DFT results

Within PET-OMat-S (machine-learned potential), Sc3AlN [Pm-3m] is found to have a Γ-point frequency of the computational cell's topmost phonon branch of 496.2 1/cm.